δ-AlO(OH) in Pmn2₁ by HSE06 hybrid DFT → calculated band gap 7.95 eV
ZrOF2·2H2O in Pnnm by r²SCAN+rVV10 → calculated band gap 4.37 eV
tetragonal Ga₂SnI₂ in I-4m2 by HSE06 hybrid DFT → calculated band gap 0.73 eV
Li2TiO3 in C2/m by HSE06 hybrid DFT → calculated band gap 4.81 eV